DFT results

According to PBEsol+DMFT, the MoCo2Ni (100) surface in I-4m2 (3.5 Å film) has a max. long-lived d moment (PM state) of 1.083 μ_B, a maximum equal-time d-shell moment of 1.904 μ_B and a quasi-particle mass in units of the bare band mass of 2.202.
At the SevenNet-l3i5+D3(BJ) (machine-learned potential) level, a sheet of SnPtO4 in C2/m (2 layers) shows a cleavage energy Ecl of 0.42 J m⁻².
At the PET-MAD-S 1.6 (machine-learned potential) level, Zr6RuInSi in P-6 shows an average volume per atom of 21.1 Å³/atom.
At the r2SCAN meta-GGA level, an atomically thin sheet of ZrTi2Sn2Se10 shows an a-axis length of 3.733 Å, a cell parameter along the b axis of 16.36 Å and a vertical distance between the top and bottom atoms of 3.222 Å.